Relaxed structures from a DFT study of these cases:
- a 2-atom Au cluster on bare RuO2(110)
- a single Au adatom on bare RuO2(110)
- a 3-atom Au cluster on bare RuO2(110)
- a 4-atom Au cluster on bare RuO2(110)
- a 5-atom Au cluster on bare RuO2(110)
- a 6-atom Au cluster on bare RuO2(110)

They can include metastable forms and reference structures, such as a clean host or a free molecule. Learned potentials proposed many of the starting structures, and made any amorphous part.

A slab (Au6O72Ru36, net moment 4.4 μB), relaxed in RPBE with the first 36 atoms held:
114
Lattice="11.253 0 0 -4.1649 10.4539 0 0 0 27.3" pbc="T T F"
O 0 0 2
O 8.684 1.742 2
O 6.114 3.484 2
O 3.544 5.227 2
O 0.975 6.969 2
O -1.595 8.711 2
O 2.367 0.725 3.229
Ru 4.342 0.871 3.229
Ru 9.968 0.871 3.229
O 6.316 1.017 3.229
O -0.202 2.467 3.229
Ru 1.772 2.613 3.229
Ru 7.399 2.613 3.229
O 3.747 2.759 3.229
O 8.481 4.21 3.229
Ru -0.797 4.356 3.229
Ru 4.829 4.356 3.229
O 1.177 4.502 3.229
O 5.912 5.952 3.229
Ru 2.259 6.098 3.229
Ru 7.886 6.098 3.229
O -1.393 6.244 3.229
O 3.342 7.694 3.229
Ru -0.31 7.84 3.229
Ru 5.316 7.84 3.229
O 7.291 7.986 3.229
O 0.772 9.437 3.229
Ru -2.88 9.582 3.229
Ru 2.747 9.582 3.229
O 4.721 9.728 3.229
O 0 0 4.457
O 8.684 1.742 4.457
O 6.114 3.484 4.457
O 3.544 5.227 4.457
O 0.975 6.969 4.457
O -1.595 8.711 4.457
O 4.337 0.874 5.148
O 1.774 2.612 5.148
O -0.794 4.354 5.144
O 7.883 6.1 5.149
O 5.318 7.839 5.155
O 2.749 9.581 5.151
Ru 5.625 0.001 6.391
O 6.709 1.601 6.429
Ru 3.054 1.744 6.399
Ru 8.681 1.743 6.445
O -0.596 1.885 6.435
Ru 0.49 3.483 6.393
O 8.084 3.628 6.426
O 1.573 5.083 6.435
Ru -2.08 5.225 6.385
O -0.999 6.828 6.426
Ru 0.973 6.971 6.446
Ru 6.599 6.971 6.406
O 2.949 7.111 6.442
Ru 4.035 8.709 6.407
O 0.375 8.855 6.429
O 5.118 10.309 6.442
Ru 11.249 0.004 6.484
O 1.967 0.138 6.457
O 4.144 3.349 6.457
Ru 6.117 3.484 6.473
Ru 3.538 5.229 6.484
O 5.51 5.366 6.459
O 7.686 8.576 6.459
Ru -1.594 8.709 6.473
O 7.899 6.089 7.648
O 4.337 0.874 7.651
O 1.765 2.618 7.671
O -0.792 4.352 7.662
O 5.32 7.838 7.677
O 2.743 9.585 7.657
O 8.681 1.752 8.392
O 6.134 3.478 8.44
O 0.965 6.968 8.392
O -1.582 8.695 8.44
O 0 0.012 8.469
O 3.533 5.222 8.47
Ru 4.329 0.879 9.549
Ru 7.916 6.077 9.546
Ru 1.753 2.626 9.574
Ru -0.776 4.341 9.553
Ru 5.32 7.838 9.618
Ru 2.74 9.587 9.577
O 2.366 0.753 9.728
O 6.292 0.998 9.696
O 3.72 2.75 9.728
Ru 4.853 4.35 9.73
O 5.96 5.954 9.678
O 3.338 7.72 9.66
O 7.306 7.941 9.679
O 0.78 9.466 9.696
Ru -2.867 9.562 9.73
O 4.695 9.722 9.661
Ru 9.896 0.887 9.764
O -0.211 2.47 9.784
Ru 7.459 2.556 9.784
O 8.532 4.207 9.759
O 1.171 4.509 9.784
O -1.371 6.197 9.759
Ru 2.218 6.158 9.764
Ru -0.236 7.806 9.784
O 6.149 3.454 10.81
O -1.554 8.691 10.81
O 3.601 5.321 10.974
O 7.021 10.366 10.975
O 8.599 1.664 11.179
O 1.016 7.077 11.177
Au 4.503 6.747 12.3
Au 6.031 9 12.3
Au 7.636 0.337 12.501
Au 1.892 8.463 12.499
Au 4.208 8.591 14.216
Au 1.979 10.102 14.669
